Computed values

| formula | space group | case | method | (0001) out-of-plane strain [%] |
|---|---|---|---|---|
| ZnNi3O4 | R-3m | +1% isotropic strain within the (0001) plane | GGA-PBEsol | -1.195 |
| InGaAlP3 | P3m1 | -2% isotropic strain within the (0001) plane | GGA-PBE | 1.012 |
| Sc4AlN5 | R-3m | +2.4% isotropic strain within the (0001) plane | GGA-PBEsol | -1.004 |
| delta-MoN | P63mc | +0.75% biaxial strain in the (0001) plane | r²SCAN | -0.452 |
| calcite-type VBO3 | - | +0.5% isotropic strain within the (0001) plane | GGA-PBE | -0.510 |
| Rb4PtPdC4 | P-3m1 | +1.5% isotropic strain within the (0001) plane | GGA-PBEsol | -0.094 |
| rhombohedral BaTiO3 | R3m | -1.5% isotropic strain within the (0001) plane | GGA-PBE | 0.410 |
| Hf5CuSn3 | P6_3/mcm | +1% isotropic strain within the (0001) plane | GGA-PBEsol | -0.522 |